Calculated properties

trigonal GeBiSe₃ (P3̄1m)
functional: r2SCAN+D3(BJ)
formation energy per atom: -0.4 eV per atom